{"compound": "amorphous-phase InGaZnO4", "system": "O atom (bonded to 1 In and 3 Ga; 2.56 Å from the defect) at interstitial H (charge -1; as H on metal; nearest metals In at 1.8 Å, In at 1.8 Å, Ga at 2.7 Å, Ga at 3.1 Å and In at 3.2 Å)", "method": "r2SCAN", "remark": "not checked against measurements; a learned potential made the glass; usually not the lowest form at this charge; without the cell's charged background, about 0.2 eV higher per unit of positive charge; with the core hole its sign may differ", "initial-state chemical shift of the O 1s binding energy from its mean in the defect-free film [eV]": -0.11, "initial-state O 1s core-level binding energy shift relative to the same atom in the defect-free structure [eV]": 0.14}
{"compound": "single Ga atom on Se-deficient freestanding monolayer 1T-HfSe2, one Se atom removed from the top surface", "system": "adsorbed from below", "method": "r2SCAN+rVV10", "remark": "this method missed its lab check", "height above the mid-plane of the sheet [Å]": -3.29}
{"compound": "amorphous In-Ga-Zn oxide (In:Ga:Zn = 2:2:1)", "system": "O atom (bonded to 1 In and 2 Zn; 3.98 Å from the defect) at interstitial H (charge -1; as H on metal; nearest metals Zn at 1.6 Å, In at 2.0 Å, In at 3.3 Å, Ga at 3.4 Å and In at 3.6 Å)", "method": "HSE06 on r2SCAN geometries", "remark": "such values missed their lab check; a learned potential made the glass; usually not the lowest form at this charge; includes a lasting rearrangement of the glass", "¹⁷O quadrupolar coupling constant C_Q [MHz]": 5.00}
{"compound": "an isolated pair of neutral Be and Bi atoms", "system": "lowest electronic state found, classical scattering by the repulsive part of the potential, by centre-of-mass energy", "method": "scalar-relativistic r2SCAN", "remark": "not checked against measurements", "σm at 100 eV [Å²]": 2.80, "σm at 300 eV [Å²]": 1.55, "σm at 1000 eV [Å²]": 0.713, "σm at 3000 eV [Å²]": 0.309}
{"compound": "S substituting for Co at the Σ3 (112)[1-10] symmetric tilt grain boundary in fluorite CoSi2", "system": "most stable site, one solute atom per 1.04 nm²", "method": "r2SCAN", "solute-to-nearest-Co distance for the S solute [Å]": 2.22, "solute-to-nearest-Si distance for the S solute [Å]": 2.37, "net atomic charge of the S solute (Bader) [e]": -1.37, "volume of the Voronoi polyhedron around the S solute [Å3]": 12.9}
{"compound": "a free-standing (011) film of 5 cation layers cut from non-polar orthorhombic (Pbcn) HfO2", "system": "indexed on a 4.9 × 5.7 × 5.2 Å cell, bare", "method": "one-shot HSE06 on r2SCAN+rVV10 orbitals and geometries", "remark": "not checked against measurements; it may have no barrier to the lower form; only metastable", "surface energy (mean of both faces) [J/m2]": 1.8, "energy with respect to the bulk monoclinic (P21/c) phase [meV per cation]": 900.0}
{"compound": "aqueous-phase hydrolysis of the Si-N linkage by water in the Si(OH)3-N(CH3)2 cluster representing SiCN", "system": "extra explicit H2O: 3, medium: pure water, path: associative, not the lowest found", "method": "ωB97M-V/SMD//B3LYP-D4", "remark": "this method missed its lab check; ωB97M-V's Si-N barriers are far below those from measured etch rates", "ΔG‡(25 °C, largest rise from reactants or any earlier minimum) [kJ/mol]": 49.3}
{"compound": "Si(100)-(2×1), with one OH and one H on each dimer, and every OH on the same side of the row", "system": "reaction O-H* + SiMe3(NMe2) → O-SiMe3* + HNMe2 (first ligand exchange), 1.18 nm² cell", "method": "ωB97M-V//r2SCAN+rVV10 with a CCSD(T) cluster correction", "remark": "not checked against measurements", "ΔE_ads before reaction (negative if bound) [eV]": -0.79, "E(separated products) − E(separated reactants) [eV]": -1.00, "reaction energy excluding product desorption (separated reactants to adsorbed products) [eV]": -1.34, "E_des (product) [eV]": 0.34}